First-principles data

Q: What does unimolecular rate theory on r2SCAN-D4//PBE0-D3(BJ) give for gaseous IrCl(CO)3 (10 Pa in 100 Pa of N2) (remark: the same calculation in ωB97M-V missed its lab check on main-group rates)?
A: The log10 of an upper bound on the total one-step unimolecular decomposition rate in s⁻¹ (100 °C) is -3.7, the log10 of an upper bound on the total one-step unimolecular decomposition rate in s⁻¹ (200 °C) is 0.0, the log10 of an upper bound on the total one-step unimolecular decomposition rate in s⁻¹ (300 °C) is 2.2, the log10 of an upper bound on the total one-step unimolecular decomposition rate in s⁻¹ (400 °C) is 3.6 and the temperature at which an upper bound on the total one-step unimolecular decomposition rate reaches 0.01 s⁻¹ is 140 °C.

Task: estimate the DFT (PBEsol) result for antisite disorder in Al3Zr (Pm-3m) (long-range order parameter 0.74, where 1 is ordered and 0 random).
Answer: density 4.13 g/cm³ and volume change from the perfect crystal with as many sites (uncertain by 0.5 points or more) 2.4 %

Q: What does HSE06 ΔSCF on r2SCAN geometries give for the vacancy-S pair (V_O–S_O) in monoclinic Ga₂O₃ (charge +2, on the O site with 4 Ga at 1.87 to 2.07 Å and the O site with 3 Ga at 1.84 to 1.94 Å, atom: O with 4 Ga at 1.88 to 2.06 Å, 4.6 Å from the defect) (remark: such values missed their lab check)?
A: The core-level O 1s binding-energy shift (relative to the same site in the perfect crystal) is 1.15 eV and the core-level O 1s binding-energy shift (relative to the mean over O's sites in the perfect crystal) is 0.92 eV.

Q: What does harmonic transition-state theory on RPBE//rev-vdW-DF2 give for the ε-TaN(101̄1) surface reaction Ta(CH₃O)(NH)(ad) + H(ad) → Ta(NH)(ad) + CH₃OH(ad) (N termination) (remark: only an estimate, as no saddle converged)?
A: The log10 of the forward rate constant in s⁻¹ (200 °C, per site at unit coverages) is -16.1, the log10 of the forward rate constant in s⁻¹ (300 °C, per site at unit coverages) is -10.9, the log10 of the forward rate constant in s⁻¹ (400 °C, per site at unit coverages) is -7.2 and the log10 of the backward rate constant in s⁻¹ (300 °C, per site at unit coverages) is 10.0.